Simulation summary

| Formula | Functional | Remark | Activation energy from the adsorbed reactant [eV] | TS energy vs. gas-phase reactant [eV] |
|---|---|---|---|---|
| loss of one H atom from adsorbed CH3CCH to the surface, forming CH3CC* and H*, on Si-terminated Mo3Si(110) | rev-vdW-DF2 | this method missed its lab check | 1.02 | -1.20 |